{"compound": "GaSb (F-43m) at 6.25% Sn occupancy of the Ga site (1.1×10²¹ Sn atoms per cm³)", "system": "periodic impurity array (q = 0), undoped r2SCAN+rVV10 latt. params., w/o SOC", "method": "r2SCAN", "remark": "not checked against measurements; the sampled k-points may miss some valleys", "Fermi energy measured from the bottom of the conduction band [eV]": 0.609}